First-principles data

the reaction CNH2* → CNH* + H* on Ru(0001); rev-vdW-DF2 (remark: not checked against measurements); ΔE_rxn (species adsorbed separately): 0.20 eV
HCOOH* → COOH* + H* on Mo(110) already carrying 6.2 × 10¹⁴ O adatoms/cm², 1.12 nm² surface supercell; rev-vdW-DF2 (remark: not checked against measurements; the layer rearranges into a higher form than its reference, and a lower one may exist); ΔE_rxn (species adsorbed separately): -0.48 eV
elementary step BH₂Cl* + * → BHCl* + H* on Co(0001); rev-vdW-DF2 (remark: not checked against measurements); ΔE_rxn (species adsorbed separately): -0.06 eV
amorphous InGaZnO₄ with a surface OH concentration of 6.9 per nm², reaction O-H* + O-BCl2* → (O)2BCl* + HCl (later ligand exchange; following O-H* + BCl3 → O-BCl2* + HCl; the grafted B is bonded to one O and one OH of the surface), surface cell area 1.16 nm²; RPBE//r²SCAN+rVV10 (remark: not checked against measurements; one patch of a glass that a learned potential made; the initial surface has a lower form); energy of reaction to the separated products: -0.08 eV; ΔE_rxn (adsorbed products, before desorption): -0.13 eV
the reaction NH2NH* → NH2N* + H* on Cu(111); r²SCAN+rVV10//rev-vdW-DF2 (remark: not checked against measurements); ΔE_rxn (species adsorbed separately): 0.63 eV
OH-terminated amorphous SiO₂ (4.1 OH nm⁻²), reaction O-H* + Hf(OtBu)4 → O-Hf(OtBu)3* + tBuOH (Hf(OtBu)4 = tetrakis(tert-butoxo)hafnium) at a full inhibitor layer of acetic acid (bound by AcOH + OH* → C2H3O2* + H2O; 3.4 per nm²), less one molecule per cell,, 1.45 nm² surface unit cell; optB88-vdW//r²SCAN+rVV10 (remark: not checked against measurements; one patch of a glass that a learned potential made; the separated products may be too high; the slab has a lower form); reaction energy from the separated reactants to the separated products: -1.10 eV
N(CH₃)₃ transfer from adsorbed AlH₂(N(CH₃)₃) to the Rh(111) surface (leaving adsorbed AlH₂); RPBE//rev-vdW-DF2 (remark: this method puts whole depositions too far uphill; a bond is so stretched that an adsorbate may be little more than its pieces); ΔE_rxn (species adsorbed separately): 0.78 eV
OH/NH-covered β-Si₃N₄(0001), with 6.0 OH nm⁻² and 6.0 NH nm⁻², reaction MoF6 → MoF5* + F* (opening one of the surface's Si-N bonds), 1.50 nm² surface unit cell; optB88-vdW//r²SCAN+rVV10 (remark: not checked against measurements; other bonds change too; the slab has a lower form); energy change of reaction from isolated reactants to adsorbed products: 0.93 eV
reaction Co(tmeda)(C2H5)Cl* → Co(tmeda)(C2H4)Cl* + H* on Al/Co-terminated CoAl(110), tmeda: tetramethylethylenediamine; r²SCAN+rVV10//rev-vdW-DF2 (remark: this method puts whole depositions too far uphill; the energy of spin polarization is rev-vdW-DF2's; the program warned about an electronic state; a pose with a barely broken bond is lower; the slab's lower magnetic state isn't used); ΔE_rxn (species adsorbed separately): -1.06 eV
elementary step WO₂F* + * → WO₂* + F* on W(110); optB88-vdW//rev-vdW-DF2 (remark: this method puts whole depositions too far uphill); ΔE_rxn (species adsorbed separately): 0.10 eV
Ge(100)-(2×1), with one Cl on each dimer atom, etch step (*Ge)2GeCl2 → the surface without it + GeCl2(g) (GeCl2 leaving; once the site has reacted with 1 HCl), 1.28 nm² cell; r²SCAN+rVV10 (remark: not checked against measurements; includes the strain of a crowded layer); surface reaction energy before product desorption: 1.19 eV
CH₂C* → CHC* + H* on Ir(111) already carrying 7.8 × 10¹⁴ O adatoms/cm², 1.03 nm² surface supercell; optB88-vdW//rev-vdW-DF2 (remark: not checked against measurements); ΔE_rxn (species adsorbed separately): 1.35 eV
clean (001) surface of silicon with 2×1 periodicity, reaction 2 P (top layer) → P2(g) + a dimer vacancy (desorption of a group V dimer) at the two atoms of one dimer (bare P and bare P), surface cell area 2.36 nm²; rev-vdW-DF2//r²SCAN+rVV10 (remark: not checked against measurements; its electronic state is in doubt); energy of reaction to the separated products: 4.71 eV
reaction TiCp2* + H* → Ti(Cp)* + CpH* on Si-terminated C54-TiSi2(111); RPBE//rev-vdW-DF2 (remark: this method puts whole depositions too far uphill); ΔE_rxn (species adsorbed separately): -0.45 eV
SiH₂F(ads) → SiHF(ads) + H(ads) on Si-terminated IrSi(011) (axes b < a < c); optB88-vdW//rev-vdW-DF2 (remark: not checked against measurements); ΔE_rxn (species adsorbed separately): -0.26 eV
monoclinic HfO₂(1̄11) ALD starting surface with 2.3 terminal hydroxyls and 2.3 bridging hydroxyls (OH) per nm², reaction O-H* + Ir(acac)3 → O-Ir(acac)2* + Hacac (first ligand exchange), surface cell area 1.31 nm²; HSE06-D3(BJ)//r²SCAN+rVV10 (remark: not checked against measurements; a structure isn't fully relaxed); reaction energy from separated reactants to separated products: 0.61 eV; reaction energy from separated reactants to separated products, best site found: -1.40 eV; reaction energy from separated reactants to adsorbed products, before desorption: -1.31 eV
TaF₅ + AlH₂ → TaF₄ + AlH₂F reaction with all species adsorbed on Al-terminated Al₃Ta(110); rev-vdW-DF2 (remark: this method puts whole depositions too far uphill); ΔE_rxn (species adsorbed separately): -0.77 eV
SiOCN glass (H atomic fraction 11%, model stoichiometry Si₄₀O₄₀N₁₈C₁₀H₁₄), reaction Si-N + H2O → Si-OH + H-N of one molecule with one Si-N bond, one reaction site chosen for its low-lying saddle point, scissile bond 1.68 Å, target Si with a first shell of 3 O and 1 N, leaving N with 1 H and 2 Si at 118° and 125° to the scissile bond; r²SCAN on r²SCAN+rVV10 geometries (remark: the same calculation in r2SCAN+rVV10 missed its lab check on reaction energies; the glass is a bond-switching model; the attacked bond doesn't fully break); energy change on reaction, starting from the free gas and the gas-free glass (negative when favoured): -0.87 eV
transfer of one hydrogen atom from adsorbed HCO to the Mo/N-terminated β-Mo₂N(001) surface to leave adsorbed CO; r²SCAN+rVV10//rev-vdW-DF2 (remark: not checked against measurements); ΔE_rxn (species adsorbed separately): -0.10 eV
Si(100)-(2×1):H with one H per dimer atom, reaction Si2H6 → SiH2(SiH3)* + H* (opening one of the surface's Si-Si bonds), 1.18 nm² surface unit cell; r²SCAN+rVV10 (remark: not checked against measurements); energy change of reaction from isolated reactants to adsorbed products: -0.37 eV
reaction Al(acac)(CH3)2* → Al(acac)(CH3)* + CH3* on Al-terminated RuAl(100), acac: acetylacetonate; rev-vdW-DF2 (remark: this method puts whole depositions too far uphill); ΔE_rxn (species adsorbed separately): 0.01 eV
reaction ZrCl3* → ZrCl2* + Cl* on Si-terminated ZrSi2(021) (axes c < a < b); r²SCAN+rVV10//rev-vdW-DF2 (remark: this method puts whole depositions too far uphill); ΔE_rxn (species adsorbed separately): -0.05 eV
organosilicate glass (SiCOH) with one methyl group to each Si (modelled as Si22C22O33H66), reaction Si-CH3 + H2O → Si-OH + CH4 of one molecule with one Si-CH3 bond, at one 1.84 Å bond picked as typical, with the attacked Si bonded to 3 O and 1 C, and the leaving C to 3 H and 1 Si at angles of 111°, 111° and 111° to the bond; rev-vdW-DF2 on r²SCAN+rVV10 geometries (remark: the same calculation in r2SCAN+rVV10 missed its lab check on reaction energies; the glass is a bond-switching model); reaction energy ΔE (from the isolated molecule and bare glass, byproduct released as gas, negative if favorable): -1.12 eV
clean Si(001)-2×1, strained by −3.0% in its plane, reaction C (adatom) + Si (top layer) → C (top layer) + Si (adatom) (an adatom's exchange into the top layer), 2.22 nm² cell; RPBE//r²SCAN+rVV10 (remark: not checked against measurements); reaction energy: -0.53 eV